DFT results

CeAu2Al2 (space group P4/nmm)
functional: r2SCAN meta-GGA
enthalpy of formation: -0.79 eV atom⁻¹

LiSrAg2 (space group P63/mmc)
functional: r2SCAN meta-GGA
root-mean-square Fermi speed ⟨v_F²⟩^(1/2): 7.77 10⁵ m/s
ħω_p,a: 4.80 eV
Drude plasma frequency for E ∥ b: 4.80 eV
plasma frequency ωp along c: 4.83 eV